Simulation summary

Task: estimate the r2SCAN result for tetragonal ScRhAu₂ in P4/mmm.
Answer: lattice parameter a 3.956 Å, lattice parameter c 4.225 Å, volumetric mass density 13.60 g cm⁻³, avg. NN distance rNN 2.798 Å, minimum first-shell distance around Au 2.798 Å and longest Au bond length in the first coordination shell 2.894 Å

Q: What does r2SCAN give for tetragonal KTlH₂Cl₄ in I422?
A: The static relative permittivity is 15.

Task: estimate the PBEsol result for tetragonal Zn₂Ag₂Al in I4/mmm.
Answer: electrical resistivity at 300 K 5 uOhm cm

Q: What does r2SCAN give for CaBeSbH in P3m1?
A: The me* is 0.47 m0.

Task: estimate the r2SCAN result for tetragonal Hg₄SSeTe₂ in P4̄2m.
Answer: formation energy -0.2 eV/atom

Task: estimate the PBEsol result for Mg3Se2Te in Imm2.
Answer: V/N 28 Å³/atom

Q: What does BEEF-vdW give for La2Ru3Pt in R-3m?
A: The V/N is 20 Å³/atom.

Q: What does r2SCAN give for orthorhombic BaSrMgAs₂ in Cmc2₁ (pressure: 1.5 GPa)?
A: The frequency of the lowest Γ-point optical mode (negative values denote imaginary frequencies) is 66.13 cm-1, the mean high-frequency relative permittivity is 7.793 and the n∞ (orientational average) is 2.792.

Q: What does r2SCAN give for orthorhombic MoTaNbAl₉ in Fmm2?
A: The volumetric mass density is 5.498 g cm⁻³, the avg. NN distance rNN is 2.688 Å, the lattice parameter a is 5.400 Å, the lattice constant b is 8.457 Å, the lattice parameter c is 16.20 Å and the average Mo-site bond length (12 nearest neighbors) is 2.795 Å.

Task: estimate the HISS result for orthorhombic CN in Pnnm.
Answer: calculated band gap Eg 6.4 eV

Task: estimate the MVS result for orthorhombic iron(III) niobate (FeNbO₄) in Pnc2 (remark: not the ground state).
Answer: net magnetization 0.8 μB per atom

Q: What does PET-OMAD-S (machine-learned potential) give for tetragonal HfZn₃ in I4/mmm?
A: The V/N is 16 Å³/atom.

Task: estimate the r2SCAN result for orthorhombic CsAsO₃ in Pmmn.
Answer: V/N 20 Å³/atom

Q: What does HISS give for rhombohedral Sn₃NO₄F₃ in R3 (pressure: 10 GPa)?
A: The calculated band gap Eg is 1.8 eV.

Task: estimate the PBEsol result for BaSO4 in I41/amd.
Answer: elastic modulus C11 102.3 GPa, elastic modulus C12 10.24 GPa, elastic modulus C13 42.80 GPa, elastic modulus C33 176.2 GPa and elastic modulus C44 20.36 GPa

Q: What does PBEsol+D3 give for tetragonal Ga₂SiSe in I4̄2d (-1% (100) biaxial strain)?
A: The strain energy is 1.328 meV atom⁻¹ and the mean biaxial stress (tension positive) is -0.928 GPa.

Q: What does SevenNet-l3i5 (machine-learned potential) give for rhombohedral RuCuBi₂O₆ in R3 (remark: not the ground state)?
A: The bulk modulus B is 40 GPa.

Task: estimate the HSE06 result for monoclinic Sr₄CdHgAs₄ in Cm (-1% (001) biaxial strain) (remark: without LO-TO splitting).
Answer: ω_max(Γ) 186 cm-1

Task: estimate the r2SCAN result for orthorhombic InAlAsSb in Pmm2 (under uniaxial strain of +1.2% in the [010] direction).
Answer: strain energy 1.042 meV atom⁻¹ and stress along the uniaxial loading direction (positive for tension) 0.964 GPa

Q: What does r2SCAN give for hexagonal dihafnium sulfide (Hf₂S) in P6₃/mmc?
A: The lattice parameter a is 3.382 Å, the lattice parameter c is 11.74 Å, the volumetric mass density is 11.11 g cm⁻³, the avg. NN distance rNN is 2.627 Å, the minimum first-shell distance around S is 2.627 Å and the longest S bond length in the first coordination shell is 2.627 Å.
In the lab, it shows a = 3.37, c = 11.79 Å (anti-2Ha-NbS2 type) and a density of 11 g/cm³ (x-ray).

Task: estimate the PBEsol result for La3CoSn in Pm-3m.
Answer: electronic DOS in a window of about ±0.2 eV centered on the Fermi energy 0.764 states/eV per atom

Q: What does PBEsol give for MgCdHg2S4 in P3m1?
A: The V/N is 24 Å³/atom.

Task: estimate the r2SCAN+D3(BJ) result for Zr3PtSe8 in P-3m1 (at 1.5 GPa) (remark: without LO-TO splitting).
Answer: ω_max(Γ) 274 cm-1

Q: What does PBEsol+D3(BJ) give for cubic boron phosphide (+1.5% [110]/[001] shear strain)?
A: The strain energy is 1.544 meV atom⁻¹ and the shearing stress (τ) is 2.913 GPa.

Task: estimate the HSE03 result for FeB-type zirconium monogermanide.
Answer: calculated band gap Eg 0.0 eV
When ZrGe (Pnma) is measured, the band gap is 0 eV (metallic, no gap).

Task: estimate the r2SCAN result for orthorhombic Ba₃Ca in Cmmm (remark: doubtful).
Answer: mean Fermi speed 2.470 10⁵ m/s

Q: What does r2SCAN give for Pb6S2SeTe3 in C2/m?
A: The calculated band gap Eg is 0.9 eV.

Task: estimate the HSE06 result for tetragonal CaCuMgSi₂ in I4̄m2 (keeping the CaAgMgSi₂ lattice).
Answer: electronic DOS in a window of about ±0.2 eV centered on the Fermi energy 0.170 states/eV per atom

Task: estimate the HSE06 result for orthorhombic sodium alanate (NaAlH₄) in Cmcm.
Answer: calculated Eg^dir 6.189 eV

Task: estimate the r2SCAN result for monoclinic Ni₂Cl₅F₃ in Cm (remark: not the ground state; doubtful).
Answer: net magnetization 0.2 μB per atom

Q: What does PBEsol give for tetragonal Ag₂CdGeS₄ in I4̄2m (under uniaxial strain of -1% in the [100] direction)?
A: The V/N is 22 Å³/atom.

Q: What does PBEsol give for AgCuHgSiTe4 in I-4?
A: The formation energy is -0.1 eV/atom.